DFT results

Formula, Case, Functional, Remark, Log10 of the uptake rate on Co(0001) over that on SiOCH (250 °C), Log10 of the uptake rate on Co(0001) over that on SiOCH (350 °C)
"uncovered Co(0001) compared with a SiOCH surrogate, methylated amorphous SiO2 carrying 2.8 Si-bound CH3 and 1.4 OH per nm²", "initial uptake of bis(ethylcyclopentadienyl)ruthenium after the inhibitor acetylacetone (enol) (100 Pa; a layer with a one-molecule gap in each cell wherever it stays), partial pressure of the precursor: 10 Pa", transition-state theory on rev-vdW-DF2//r2SCAN+rVV10 (no better than guessing on published processes), "this method missed its lab check on sticking probabilities; first steps on ideal surfaces, not a film's selectivity; one patch of a glass that a learned potential made; the slab may have a lower form; this approach missed its lab check on selectivity; uptake on Co(0001) may be too high; uptake on SiOCH may be too high", 13.8, 10.9